We ran DFT-PBEsol on MgGeN<sub>2</sub> (R-3m, No. 166) (remark: doubtful: the gap is so narrow that the bands may be inverted) and found that its harmonic mean of the directional hole effective masses is 0.979 m0.

When NaSr2InI4Br2 (P1) is calculated with r2SCAN+D3(BJ)-ATM, the harmonic mean of the directional hole effective masses is 3.591 m0 and the largest normal-mode wavenumber at the simulation cell's Brillouin-zone center is 161.6 1/cm.

When Sn<sub>2</sub>Ge<sub>4</sub>SeTe<sub>5</sub> (P3m1, No. 156) is calculated with rev-vdW-DF2, the harmonic mean of the directional hole effective masses is 0.447 m0.

We ran GAM on ScMg<sub>3</sub>AlO<sub>6</sub> (R3m, No. 160) and found that its harmonic mean of the directional hole effective masses is 1.330 m0.

When MgHg<sub>3</sub>S<sub>4</sub> (I-42m, No. 121) is calculated with DFT-PBEsol, the harmonic mean of the directional hole effective masses is 0.156 m0, the isotropic shear modulus μ (Hill approximation) is 16.08 GPa, the Hill Young's modulus E<sub>H</sub> is 44.25 GPa, the elastic constant C<sub>11</sub> is 70.80 GPa and the elastic constant C<sub>12</sub> is 53.60 GPa.

We ran optB86b-vdW on MgPb2SnTeS3 (Pm) and found that its harmonic mean of the directional hole effective masses is 0.228 m0.

When Fr4Ag3AuS4 (C2/m) is calculated with DFT-PBEsol, the harmonic mean of the directional hole effective masses is 0.994 m0, the isotropic shear modulus μ (Hill approximation) is 5.30 GPa, the Hill Young's modulus E<sub>H</sub> is 13.32 GPa, the largest normal-mode wavenumber at the simulation cell's Brillouin-zone center is 336.1 1/cm, the energy of mixing ΔE<sub>mix</sub> (reference states: FrAgS and FrAuS, both in space group Cmcm) is -1.152 meV atom⁻¹ and the Voigt-Reuss-Hill Poisson ratio ν<sub>VRH</sub> is 0.257.

When PbZn<sub>3</sub>Te<sub>2</sub>Se<sub>2</sub> (Cmm2, No. 35) is calculated with DFT-PBEsol, the harmonic mean of the directional hole effective masses is 0.630 m0, the isotropic shear modulus μ (Hill approximation) is 15.12 GPa, the Hill Young's modulus E<sub>H</sub> is 40.27 GPa, the largest normal-mode wavenumber at the simulation cell's Brillouin-zone center is 210.6 1/cm, the Voigt-Reuss-Hill Poisson ratio ν<sub>VRH</sub> is 0.331 and the polycrystalline longitudinal sound velocity is 3.106 km s⁻¹.